Computed values

We ran DFT-r2SCAN on BaAu2 (P6/mmm) (remark: doubtful) and found that its DOS near E_F (about ±0.2 eV) is 0.344 states/eV per atom and its ⟨v_F⟩ is 6.108 10⁵ m/s.

When VMo2W3 (P4/mmm, No. 123) is calculated with AM05, the DOS near E_F (about ±0.2 eV) is 0.479 states/eV per atom.

We ran DFT-r2SCAN on Zr4C2SbP (P-6m2, No. 187) and found that its DOS near E_F (about ±0.2 eV) is 0.479 states/eV per atom.

When W4VRu (P4/mmm, No. 123) is calculated with DFT-PBEsol, the DOS near E_F (about ±0.2 eV) is 0.913 states/eV per atom, the G_VRH is 105.5 GPa, the Hill-averaged Young's modulus is 283.0 GPa, the C11 is 427.3 GPa, the C12 is 222.2 GPa and the C13 is 234.2 GPa.

We ran optB88-vdW on CdSnAsSb (R3m, No. 160) and found that its DOS near E_F (about ±0.2 eV) is 0.094 states/eV per atom.

When Ag3Sc2Au2Zn (P-4m2, No. 115) is calculated with DFT-PBEsol, the DOS near E_F (about ±0.2 eV) is 0.454 states/eV per atom, the G_VRH is 38.62 GPa, the Hill-averaged Young's modulus is 104.4 GPa, the C11 is 151.1 GPa, the C12 is 88.11 GPa and the C13 is 108.1 GPa.

When Sc3Ag2Zn (P4/mmm, No. 123) is calculated with DFT-PBEsol, the DOS near E_F (about ±0.2 eV) is 0.856 states/eV per atom, the G_VRH is 38.44 GPa, the Hill-averaged Young's modulus is 100.8 GPa, the C11 is 119.2 GPa, the C12 is 72.64 GPa and the C13 is 75.28 GPa.

We ran DFT-r2SCAN on CdSiAs2 (P-4m2, No. 115) and found that its DOS near E_F (about ±0.2 eV) is 0.056 states/eV per atom.

When rock-salt NbC (Fm-3m) (+1.5% uniaxial strain along [111]) is calculated with DFT-PBEsol, the DOS near E_F (about ±0.2 eV) is 0.363 states/eV per atom, the ⟨v_F⟩ is 8.077 10⁵ m/s, the E_strained − E_unstrained is 3.182 meV per atom and the applied uniaxial stress (σ > 0 for tension) is 6.451 GPa.

We ran SCAN on FeRu3Al4 (P4/mmm) (on the lattice of FeNi3Al4) and found that its DOS near E_F (about ±0.2 eV) is 0.665 states/eV per atom, its spin polarisation in the vicinity of the Fermi level is -18.52 % and its largest on-site spin moment is 0.850 μ_B.

When InAl4N4Sb (R3m, No. 160) is calculated with DFT-r2SCAN, the DOS near E_F (about ±0.2 eV) is 0.101 states/eV per atom.

When MgLaPtAu (R3m) is calculated with WC, the DOS near E_F (about ±0.2 eV) is 0.452 states/eV per atom and the ⟨v_F⟩ is 5.786 10⁵ m/s.

We ran optB88-vdW on LaAuGa6 (P4/mmm, No. 123) (20 GPa) and found that its DOS near E_F (about ±0.2 eV) is 0.250 states/eV per atom.

We ran DFT (LDA) on V5Sn (Cmmm, No. 65) and found that its DOS near E_F (about ±0.2 eV) is 0.959 states/eV per atom.

When TaMoSe3Te (P3m1, No. 156) is calculated with PBEsol+SOC, the DOS near E_F (about ±0.2 eV) is 0.447 states/eV per atom.

We ran DFT-HSE06 on LaYSeP (R3m, No. 160) and found that its DOS near E_F (about ±0.2 eV) is 0.307 states/eV per atom and its ⟨v_F⟩ is 7.331 10⁵ m/s.

When MoAs2 (C2/m) (+4.5% shear strain between [001] and [010]) is calculated with HISS, the DOS near E_F (about ±0.2 eV) is 0.126 states/eV per atom, the E_strained − E_unstrained is 6.833 meV per atom and the τ_shear is 2.981 GPa.

When Ti2MoAl5 (Pmm2, No. 25) is calculated with r2SCAN+rVV10, the DOS near E_F (about ±0.2 eV) is 0.533 states/eV per atom.

When PtPdAgIn (Pmmm, No. 47) is calculated with r2SCAN+SOC, the DOS near E_F (about ±0.2 eV) is 0.216 states/eV per atom.

We ran rev-vdW-DF2 on Ta3Sb (Pm-3m, No. 221) (remark: doubtful) and found that its DOS near E_F (about ±0.2 eV) is 0.304 states/eV per atom and its ⟨v_F⟩ is 3.673 10⁵ m/s.

We ran revTPSS on TiTe (P-6m2) and found that its DOS near E_F (about ±0.2 eV) is 0.301 states/eV per atom and its ⟨v_F⟩ is 2.126 10⁵ m/s.

When RuO2 (P42/mnm) (+1% uniaxial strain along [100]) is calculated with DFT-PBEsol, the DOS near E_F (about ±0.2 eV) is 0.588 states/eV per atom, the Drude plasma energy ħω_p averaged over directions is 3.643 eV, the directionally averaged resistivity–mean free path product is 11.65 10⁻¹⁶ Ω m², the E_strained − E_unstrained is 0.275 meV per atom and the applied uniaxial stress (σ > 0 for tension) is 0.892 GPa. In the lab, unstrained RuO2 (P42/mnm) shows a plasma energy of 5.22 eV (Drude term of Drude-Lorentz fit, bulk).

When SrLa (P-3m1, No. 164) is calculated with LDA (VWN), the DOS near E_F (about ±0.2 eV) is 1.553 states/eV per atom.

When Ta3Ir (Pm-3n, No. 223) is calculated with r2SCAN-L, the DOS near E_F (about ±0.2 eV) is 0.390 states/eV per atom.

When Fe3CoPt2 (P4/mmm, No. 123) is calculated with DFT-r2SCAN, the DOS near E_F (about ±0.2 eV) is 0.471 states/eV per atom, the spin polarisation in the vicinity of the Fermi level is -51.52 %, the G_VRH is 95.09 GPa, the Hill-averaged Young's modulus is 247.9 GPa, the C11 is 361.6 GPa and the C12 is 99.67 GPa.

We ran DFT (LDA) on FeB-type MnB (Pnma) (+2% biaxial strain in the (100) plane) and found that its DOS near E_F (about ±0.2 eV) is 0.358 states/eV per atom, its spin polarisation in the vicinity of the Fermi level is 15.37 % and its largest on-site spin moment is 2.087 μ_B.

When Rh2CuAl (P4/mmm, No. 123) is calculated with LDA (VWN), the DOS near E_F (about ±0.2 eV) is 1.004 states/eV per atom and the ⟨v_F⟩ is 2.842 10⁵ m/s.

When Nb2PtAu (I4/mmm, No. 139) is calculated with DFT-r2SCAN, the DOS near E_F (about ±0.2 eV) is 0.618 states/eV per atom, the ⟨v_F⟩ is 5.788 10⁵ m/s, the Drude plasma energy ħω_p averaged over directions is 6.127 eV, the intraband plasma energy for polarisation parallel to the basal plane is 6.290 eV, the intraband plasma frequency ω_p (E ∥ c) is 5.785 eV and the directionally averaged resistivity–mean free path product is 8.966 10⁻¹⁶ Ω m².

When NbAl3 (P4/mmm, No. 123) is calculated with DFT (LDA), the DOS near E_F (about ±0.2 eV) is 0.439 states/eV per atom and the ⟨v_F⟩ is 5.756 10⁵ m/s.

When LaRu2SiAs (I4mm) (at 6 GPa) is calculated with HISS+SOC, the DOS near E_F (about ±0.2 eV) is 0.296 states/eV per atom.

We ran MN15-L on Hf3VSi4 (Pmmm, No. 47) (with the lattice vectors of Ti3VSi4) and found that its DOS near E_F (about ±0.2 eV) is 0.423 states/eV per atom.

We ran LDA (VWN) on BaMgCu2P2 (P-3m1, No. 164) and found that its DOS near E_F (about ±0.2 eV) is 0.121 states/eV per atom.